Compound & Space group & System & Theory & Remark & Result \\
\hline
bare Rh(111) & - & reaction NH3 → NH2* + H* (dissociative adsorption), 0.99 nm² cell & RPBE//r²SCAN+rVV10 & r2SCAN+rVV10 missed its lab check on barriers; its electronic state is in doubt; r2SCAN+rVV10's magnetism here may be an artefact & activation barrier (from the adsorbed state) 1.53 eV; transition-state energy (relative to the separated reactants) 0.95 eV; reverse barrier 1.18 eV \\
(2×1) Si(100) with Br on every dimer atom, one each & - & etch step (*Si)2(*SiBr)SiBr + Cl(g) → (*Si)2SiBrCl + *SiBr• (Cl• breaking the Si-Si dimer bond), 1.18 nm^2 surface supercell & rev-vdW-DF2//r²SCAN+rVV10 & r2SCAN+rVV10 missed its lab check on barriers; a barrierless path may exist; semilocal DFT tends to lower or remove radicals' barriers; without the halogen atom's spin-orbit coupling & transition-state energy (relative to the separated reactants) -0.30 eV \\
bare wurtzite ZnO(10-10) & - & reaction NH3 → NH2* + H* (dissociative adsorption), slab area 1.34 nm² per cell & r²SCAN+rVV10 & not checked against measurements & adsorption energy before reaction (negative if bound) -1.48 eV; reaction energy (from the separated reactants to the product) -0.65 eV; reaction energy (from the separated reactants to the product, at the best site found) -1.28 eV \\
LaAlO$_3$ in non-crystalline form & - & reaction Al-O + CH3OH → Al-OCH3 + H-O of one molecule with one Al-O bond, product, at a typical 1.81 Å Al–O bond, attacked Al bonded to 4 O, leaving O to 2 Al and 2 La at 94°, 97° and 158° to the bond & r²SCAN+rVV10 & a learned potential made the glass; other bonds change too; the attacked bond doesn't fully break & Bader charge of the attacked Al 2.48 e; Bader charge of the leaving O -1.42 e; Bader charge of the molecule's O -1.34 e; Bader charge of the transferred H 0.58 e \\
Co replacing Cu at the coincidence interface between the Al-terminated (001) face of θ-phase CuAl$_2$ and a graphene bilayer & - & a single solute atom per 1.08 nm², 3:20 in-plane cell ratio, misoriented by 15°, graphene strained 3.5%/-0.4% & r²SCAN+rVV10 & the same calculation in r2SCAN missed its lab check; an idealized interface, with no sites tried inside the graphene & Rice-Wang change in the work of separation per solute atom (negative if embrittling) (solute on the CuAl2 fracture surface) -0.04 eV; change in the work of separation per area (solute on the CuAl2 fracture surface) -0.01 J/m² \\
GaN(10$\bar{1}$0) passivated by one NH$_2$ on each outermost Ga and one H on each outermost N, after replacing 1.0 NH$_2$ per nm² by Cl & - & 0.99 nm^2 surface supercell & r²SCAN+rVV10 & - & shift of the vacuum level from the unmodified surface (against the potential deep in the slab) 0.42 eV \\
non-crystalline In–Ga–Zn oxide with [In]:[Ga]:[Zn] = 2:1:1 & - & In atom (bonded to 5 O; 2.82 Å from the defect) at interstitial H (charge -1; as a hydroxyl; nearest metals In at 2.4 Å, Ga at 2.5 Å, In at 2.8 Å, In at 2.8 Å and In at 3.2 Å) & LAK on r²SCAN geometries & such values missed their lab check, which had only other elements; a learned potential made the glass; it may ionize in a larger cell; metals trap two of the electrons, and in HSE06 such forms are almost never as stable as charge +1; includes a lasting rearrangement of the glass & quadrupole coupling C_Q of ¹¹⁵In 80 MHz \\
gas-phase dissociative electron attachment e⁻ + SnMe2(iPr) → SnMe(iPr) + CH3⁻ & - & - & CCSD(T)//ωB97X-D3(BJ) & not checked against measurements & thermochemical threshold energy at 0 K 1.65 eV \\
the aqueous cleavage of the Si-O bond of Si(OH)F2-OH by two HF & - & 3 further explicit waters, etchant at 1 mol/L, its parts already together, associative path & ωB97M-V/SMD//B3LYP-D4 & this method missed its lab check; in ωB97M-V/SMD it lies below a neighboring minimum, so is no barrier from that side & Gibbs energy of the second transition state relative to the separated reactants (H transfer, 25 °C) 7.4 kJ/mol \\
missing sulfur atom with 2 added fluorine atoms near the monolayer-WS$_2$/amorphous-HfO$_2$ interface & - & interface 1, 1.5 Å deep in the monolayer WS$_2$ & TASK & one site in one model; one charge is only metastable; a nearby site is lower; a lower state of another sort isn't counted; includes a wider rearrangement of the stack; the same calculation in HSE06 missed its lab check & transition level above valence band of monolayer WS2 (-2/-3) 2.52 eV \\
amorphous In-Ga-Zn oxide (In:Ga:Zn = 1:3:6) & - & O atom (neighbours Zn at 1.85 Å (which has 3 O), Ga at 1.96 Å (5 O), Zn at 1.98 Å (4 O), Zn at 2.10 Å (4 O); 3.27 Å from the defect) at an O vacancy (charge 0; the missing O was bonded to 4 Zn; nearest metals Zn at 1.6 Å, Zn at 1.8 Å, Zn at 1.9 Å, Zn at 2.6 Å and Ga at 3.5 Å), 1 eV broadening, energy scale calibrated to ZnO's measured peak & LAK with a full core hole on r²SCAN geometries & such values missed their lab check; a learned potential made the glass & onset of the O K-edge absorption (where the cross-section reaches 0.25 Mb) 531.84 eV; centroid of the O K-edge absorption (over 528 to 548 eV) 539.24 eV; peak energy of the O K-edge absorption (1st of 3 peaks) 535.3 eV; peak energy of the O K-edge absorption (2nd of 3 peaks) 539.9 eV; peak energy of the O K-edge absorption (3rd of 3 peaks) 544.9 eV \\
4H-carborundum & #186 & Ta replacing Si (TaSi), 4H polytype, charge -1, spin 1, on the quasi-cubic site of Si, about C3v symmetry, nucleus: Si with 4 C at 1.86 to 1.91 Å, 3.31 Å from the atom with the most spin, mean of 3 alike & HSE & the isotropic part lacks core polarization & isotropic ²⁹Si hyperfine coupling a -24.5 MHz; axial ²⁹Si hyperfine coupling b (A∥ = a + 2b) -0.74 MHz \\
amorphous In-Zn-O with In:Zn = 5:1 & - & In atom (neighbours O at 2.07, 2.14, 2.16 and 2.33 Å; H at 1.81 Å; nearest metal Zn at 3.30 Å; 1.81 Å from the defect) at an O vacancy holding two H (charge +2; as one H on metal and a hydroxyl; the missing O was bonded to 3 In; nearest metals In at 1.9 Å, In at 2.2 Å, In at 2.7 Å, In at 3.1 Å and In at 3.3 Å) & LAK ΔSCF on r²SCAN geometries & not checked against measurements; a learned potential made the glass; without the cell's charged background, about 0.2 eV higher per unit of positive charge & core-level In 3d binding-energy shift (relative to its element's mean in the defect-free film) 0.63 eV \\
the gas-phase dissociative electron attachment e⁻ + Zr(NMe2)3(OSiH3) → Zr(NMe2)2(OSiH3)⁻ + NMe2 & - & - & B2GP-PLYP-D3(BJ)//ωB97X-D3(BJ) & not checked against measurements & thermochemical threshold energy at 0 K 3.51 eV \\
amorphous HfF4 & - & ligand transfer F* + AlH(CH3)2 → H* + AlF(CH3)2, which hands H to a top Hf atom (originally bonded to 6 F), 1.39 nm² cell & transition-state theory on HSE06-D3(BJ)//r²SCAN+rVV10 & r2SCAN+rVV10 missed its lab check on barriers; a lower path may exist; one site of one small amorphous model; the barrier may be largely the molecule's release from another site; the products lie above the transition state & log10 of the rate constant of crossing the barrier in s⁻¹ (from the adsorbed state, 150 °C) -1.1; log10 of the rate constant of crossing the barrier in s⁻¹ (from the adsorbed state, 250 °C) 1.5; log10 of the rate constant of crossing the barrier in s⁻¹ (from the adsorbed state, 350 °C) 3.2 \\
shorted MIM capacitor with Ir(110) electrodes and a tetragonal (P42/nmc) Hf$_{0.5}$Zr$_{0.5}$O$_2$(100) dielectric & - & 8 cation planes thick, ordered alloy, clamped to the polar phase's lattice, pseudocubic indices, fourfold axis in the plane along the polar phase's long axis, fcc Ir strained to fit the film, abrupt single-domain model, at the narrower of its two interfaces & r²SCAN+rVV10 & not checked against measurements; the film reconstructed here & distance from the film's outermost cations to the electrode's first plane 2.72 Å; buckling of the electrode's first plane 0.33 Å; Bader charge of the nearer half of the electrode -0.02 e/nm²; mean Bader charge of the film's outermost O -1.18 e; greatest height of the film's O beyond its outermost cations 1.02 Å \\
gaseous Zr(NH2)(NMe2) & - & name: amido(dimethylamido)zirconium & G0W0@ωB97X-D3(BJ)//ωB97X-D3(BJ) & not checked against measurements; a ground state's spin is unsure; spin-contaminated & binding energy of occupied level 13 (counted from the highest, with levels of like energy grouped) 23.0 eV; binding energy of occupied level 14 (counted from the highest, with levels of like energy grouped) 25.3 eV; binding energy of occupied level 15 (counted from the highest, with levels of like energy grouped) 27.1 eV; binding energy of occupied level 16 (counted from the highest, with levels of like energy grouped) 36.0 eV \\
H-terminated Ge(110) (one H per top Ge atom) with 4.4 H per nm² additionally adsorbed & - & reaction H(g) → H(surface), 1.36 nm^2 surface supercell & r²SCAN+rVV10 & this method missed its lab check on metals; a rebuilt layer, which a real surface needn't reach & mean reaction energy (from zero up to this coverage) -2.15 eV \\
niobium trialuminide & #139 & Re diffusion by exchange with a vacancy, from substitutional Re on the Al sublattice plus an Al vacancy, the most stable pair having Re on an Nb site & optB86b-vdW on r²SCAN geometries & not checked against measurements; an upper bound; activation energies built on it missed their lab check & migration barrier (within the (001) plane) 1.44 eV; upper bound on the migration barrier (in all three dimensions) 1.84 eV; top of the highest hop in which the guest moves (above the lowest guest-vacancy pair) 1.35 eV \\
alpha-aluminium oxide & #167 & Cd replacing Al (CdAl), charge 0, spin 1/2, about C1 symmetry, nucleus: O with 3 Al at 1.81 to 1.92 Å and 1 Cd at 2.05 Å, 2.81 Å from the atom with the most spin & r²SCAN on HSE06 geometries & in a test radical the isotropic part was over 25% off the all-electron value & isotropic ¹⁷O hyperfine coupling a -7.76 MHz; axial ¹⁷O hyperfine coupling b (A∥ = a + 2b) -10.7 MHz \\
pre-reaction complex of the gas-phase ligand exchange Ta(CH$_3$)$_3$Cl$_2$ + Zn(C$_2$H$_5$)$_2$ → Ta(C$_2$H$_5$)(CH$_3$)$_3$Cl + Zn(C$_2$H$_5$)Cl & - & spin multiplicity 1 & ωB97M-V//ωB97X-D3(BJ) & not checked against measurements & enthalpy at 298 K relative to the separated reactants -13.5 kJ/mol \\
Janus monolayer of SnS-type SiGeS$_2$ with the SiS half above and the GeS half below & - & single-domain polarization reversal in a frozen cell, reaction coordinate s = path length in all-atom coordinates & r²SCAN+rVV10 & not checked against measurements & polar displacement of the metals along the armchair axis at s = 0.28 Å 0.62 Å; polar displacement of the metals along the armchair axis at s = 0.5 Å 0.46 Å; polar displacement of the metals along the armchair axis at s = 0.73 Å 0.30 Å; polar displacement of the metals along the armchair axis at s = 1.02 Å 0.12 Å; polar displacement of the metals along the armchair axis at s = 1.26 Å -0.01 Å; polar displacement of the metals along the armchair axis at s = 1.53 Å -0.13 Å \\
dissociation of adsorbed Pt(cyclo[C(CH$_2$)CHCHCHCH])(CH$_3$)$_3$ into Pt(CH$_3$)$_3$* and cyclo[C(CH$_2$)CHCHCHCH]* on Pt(111) & - & - & rev-vdW-DF2 & this method missed its lab check; an adsorbate's ring lies on the surface, and has nearly left its metal & activation barrier from the adsorbed reactant 0.04 eV \\
(101)-oriented alpha-cristobalite SiO$_2$ with 4.9 Q3 Si-OH surface sites per nm² & - & band of the O-H stretch of hydrogen-bonded OH bonded to Si (mixed with the antisymmetric C-H stretch of CH3 bonded to N; C-H stretch of CH3 bonded to N; the lower in wavenumber of 2 such; one mode per cell) at the reacting site before the step O-Mo(NMe2)3* → O-MoH(NMe2)2* + MeN=CH2 (earlier: Mo(NMe2)4 binds at O-H and loses NMe2 as HNMe2), supercell cross-section 1.6 nm² & r²SCAN+rVV10 & such values missed their lab check in r2SCAN+rVV10 & harmonic wavenumber 3014 cm-1; harmonic wavenumber with D in place of H 2208 cm-1 \\